At the r2SCAN meta-GGA level, Fr4AgBr3 in Cmmm shows a formation energy of -1.47 eV per atom.

According to r2SCAN meta-GGA, Ga7AlAs7P in R3m (remark: without LO-TO splitting) has a highest zone-center phonon of 383 cm⁻¹.

According to PET-MAD-S 1.6 (machine-learned potential), AlBr5Cs2 in No. 123 has a shear modulus (Hill average) of 6.81 GPa, a Young's modulus (Hill average) of 16.93 GPa, an elastic constant C11 of 20.81 GPa, an elastic constant C12 of 1.09 GPa, an elastic constant C13 of 6.48 GPa and an elastic constant C33 of 35.22 GPa.

According to DFT-LDA, AlCuRhSc in No. 216 has a formation energy of -0.70 eV per atom.

At the r2SCAN meta-GGA level, Al2As4In5P3 in No. 160 (sheared by +6.75% between the [1-100] and [0001] axes) shows a calculated smallest direct gap of 0.682 eV.

According to r2SCAN meta-GGA, VWZr in No. 129 (constrained to the TiVW lattice) has a resistivity times mean free path, ρλ (along c) of 12.12 10⁻¹⁶ Ω m².

According to DFT-LDA, ordered PdSe0.5S1.5 in No. 164 (remark: doubtful: it includes the strain energy of another functional's geometry) has a formation energy of -0.37 eV per atom.

According to DFT-LDA, Al4GeO8 in No. 12 (uniaxially strained by +2% along [100], zero transverse strain) has a calculated smallest direct gap of 3.805 eV.

At the HSE06 hybrid DFT level, RuV3 in No. 71 (constrained to the Nb3Ru lattice) shows a lowest optical phonon at the zone centre (negative if imaginary) of 80.12 cm⁻¹.

At the r2SCANh level, Ga2Se2Te in No. 109 (under biaxial strain of -4.5% in the (110) plane, other dimensions fixed) shows a calculated smallest direct gap of 2.507 eV, an energy relative to the unstrained cell of 24.79 meV/atom and a mean in-plane stress, positive in tension of -3.394 GPa.

According to PET-OMat-S (machine-learned potential), Y3SbTe2 in P-3m1 has a bulk modulus of 60 GPa.

According to SevenNet-l3i5 (machine-learned potential), MoNa2O2S2 in No. 15 (remark: doubtful: it relaxed to a cell whose proportions differ from the given one's by over 8%) has a lowest optical phonon at the zone centre (negative if imaginary) of 50.53 cm⁻¹.

According to r2SCAN-L, CuScSi in No. 194 ((0001) in-plane biaxial strain of +1.6%) has a density of states within about 0.2 eV of the Fermi level of 0.406 states/eV per atom, an energy relative to the unstrained cell of 4.557 meV/atom and a mean in-plane stress, positive in tension of 3.689 GPa.

According to DFT (PBEsol), Nb2Os in No. 164 (remark: without LO-TO splitting) has a highest zone-center phonon of 253 cm⁻¹.

At the rVV10 level, HfMoSe2Te2 in P-6m2 (on the lattice of TiMoSe2Te2) shows a mean distance to the nearest neighbour of 2.742 Å and a mean distance from the Hf site to its 6 nearest neighbours of 2.877 Å.

When AgCuS (stromeyerite, Cmcm) is measured, the density is 6.26 g/cm³ (calculated from X-ray cell). At the rVV10 level, AgCuS in No. 12 shows a density of 6.538 g/cm³, a mean distance to the nearest neighbour of 2.443 Å and a mean distance from Ag to its 6 nearest neighbours of 2.758 Å.

According to PET-OMAD-S (machine-learned potential), Cu2GaInO4 in No. 12 (remark: without LO-TO splitting) has a highest zone-center phonon of 672 cm⁻¹.

At the r2SCAN meta-GGA level, InSbSn in No. 156 (constrained to the AuSnSb lattice) shows a lowest optical phonon at the zone centre (negative if imaginary) of 115.6 cm⁻¹.

According to MACE-MPA-0 (machine-learned potential), Pb5SSe2Te2 in No. 160 (remark: without LO-TO splitting) has a highest zone-center phonon of 211 cm⁻¹.

At the r2SCAN meta-GGA level, B2C2Mg in No. 140 shows a volume of 9.1 Å³ per atom.

At the HSE06+BSE level, CsFH2Sr in No. 123 (under biaxial strain of +3% in the (001) plane, other dimensions fixed) shows a binding energy of the lowest direct exciton of 0.795 eV, an energy of the lowest bright exciton of 3.050 eV and a refractive index at 589 nm with excitons of 1.928.

According to TM, Fe4HfPd in No. 216 has a magnetic moment of 1.44 μB per atom.

At the rev-vdW-DF2 level, As6Ga5In in No. 25 (remark: doubtful: it includes the strain energy of another functional's geometry) shows a formation energy of -0.28 eV per atom.

At the DFT (PBEsol) level, ordered Cd0.6Zn0.4Te in No. 119 shows a bulk modulus of 45 GPa.